Computed values

- orthorhombic Mg1 O3 Pt1 (Cmcm): GGA-PBEsol (remark: without LO-TO splitting) highest Γ-point phonon frequency 704 1/cm
- hexagonal La1 O3 Tl1 (P6₃/mmc): HSE B0 130 GPa
- monoclinic Ca2 Mg1 S2 Te1 (C2/c): HSE polycrystalline transverse sound velocity 3.211 km/s, Debye temperature from elastic constants 365.1 K
- tetragonal In1 Mg4 Sn1 (P4/mmm): HSE theoretical electronic band gap 0.0 eV
- rhombohedral Al1 Co1 F6 (R-3): MACE-MPA-0 (machine-learned potential) G_VRH 45.82 GPa, aggregate Young's modulus Y (VRH) 102.6 GPa, C11 98.60 GPa, C12 -0.31 GPa, C13 27.92 GPa, C33 102.0 GPa
- CdCN2 (R-3m), +1.5% uniaxial strain along [1-100]: GGA-PBEsol (remark: without LO-TO splitting) highest Γ-point phonon frequency 2037 1/cm
- monoclinic Ag2 Tl1 (Cm), in the unit cell of Ag₂Al: HSE density of states within about 0.2 eV of the Fermi energy 0.202 states/eV per atom
- tetragonal Pt5 Rh1 (P4/mmm): r2SCAN+D3(BJ)-ATM+SOC density of states within about 0.4 eV of the Fermi energy 1.407 states/eV per atom
- monoclinic Ag1 Li3 O6 Si2 (P2₁), in the unit cell of Li₃AgGe₂O₆: CAM-B3LYP theoretical electronic band gap 7.0 eV
- calcite LuBO3 (R-3c): PET-OMAD-S (machine-learned potential) B0 110 GPa
- rhombohedral ordered Mg₀.₄Hg₀.₂Zn₀.₄Se (R3m), in the unit cell of Mg₂HgZn₂S₅: GGA-PBEsol theoretical minimum direct band gap 0.907 eV
- PbZnS2 (Pmn21), at 4 GPa: r2SCAN+rVV10 lowest zone-center optical phonon frequency (negative if imaginary) 30.82 1/cm
- monoclinic ordered Sn₀.₁₂₅Si₀.₃₇₅Ge₀.₅ (Pm): HSE theoretical minimum direct band gap 1.009 eV
- tetragonal Al4 Co6 Cu1 Ru1 (I4mm): GGA-PBEsol (remark: doubtful: the cell and its end members may not have kept one structure) ΔE_mix vs. P4mm Co₃CuAl₂ and P4mm Co₃RuAl₂ 17.45 meV per atom
- delafossite YCuO2 (R-3m), +1% uniaxial strain along [11-20]: r²SCAN low-frequency dielectric constant 10
- orthorhombic Al4 B1 Sb5 (Imm2): r2SCAN+rVV10 theoretical electronic band gap 0.7 eV